[r²SCAN+rVV10] amorphous B59P23Al18 oxide (remark: a learned potential made the glass): density = 2.17 g cm⁻³
[r²SCAN+rVV10] non-crystalline Al–Mg–Si–O (25.6 at.% Al, 13 at.% Mg, 3.4 at.% Si and 58.1 at.% O) (remark: a learned potential made the glass): density = 3.04 g cm⁻³
[r²SCAN+rVV10] non-crystalline Hf–Sc–Si–Al–O–N (23.3 at.% Hf, 9.2 at.% Sc, 5.6 at.% Si, 2 at.% Al, 29.9 at.% O and 29.9 at.% N) (remark: a learned potential made the glass): density = 7.61 g cm⁻³
[r²SCAN+rVV10] amorphous Zr67Si33 oxide (remark: a learned potential made the glass): density = 4.39 g cm⁻³
[r²SCAN+rVV10] non-crystalline Si–B–Mg–O (24.4 at.% Si, 7.9 at.% B, 3.6 at.% Mg and 64.2 at.% O) (remark: a learned potential made the glass): density = 2.231 g cm⁻³, modulus of elasticity in tension = 54.741 GPa, ⟨CN_cation⟩ = 3.793, average bond distance = 1.617 Å, formation energy E_f = -2.862 eV/atom
[r²SCAN+rVV10] non-crystalline InGeSe (atomic ratio In:Ge:Se = 13:22:65) (remark: a learned potential made the glass): density = 4.65 g cm⁻³
[r²SCAN+rVV10] amorphous Sn39Zn39Ga22 oxide (remark: a learned potential made the glass): density = 6.06 g cm⁻³
[r²SCAN+rVV10] amorphous Ta58Nb42 oxide (remark: a learned potential made the glass): density = 5.801 g cm⁻³, modulus of elasticity in tension = 73.649 GPa, ⟨CN_cation⟩ = 5.482, average bond distance = 1.947 Å, formation energy E_f = -2.935 eV/atom
[r²SCAN+rVV10] non-crystalline GeSbSeS (atomic ratio Ge:Sb:Se:S = 12:26:13:49) (remark: a learned potential made the glass): density = 3.85 g cm⁻³
[r²SCAN+rVV10] non-crystalline Ta–Ti–Si–O (17.6 at.% Ta, 7.3 at.% Ti, 5.5 at.% Si and 69.6 at.% O) (remark: a learned potential made the glass): density = 5.964 g cm⁻³, modulus of elasticity in tension = 84.900 GPa, ⟨CN_cation⟩ = 5.220, average bond distance = 1.895 Å, formation energy E_f = -3.059 eV/atom
[r²SCAN+rVV10] amorphous La50Ta19Hf17Bi14 oxide (remark: a learned potential made the glass): density = 7.53 g cm⁻³
[DFT-r2SCAN] a-FeNbSiB (atomic ratio Fe:Nb:Si:B = 63:7:18:12) (remark: a learned potential made the glass): density = 6.953 g cm⁻³, mean number of nearest neighbours = 12.005, average bond distance = 2.527 Å, formation energy E_f = -0.077 eV/atom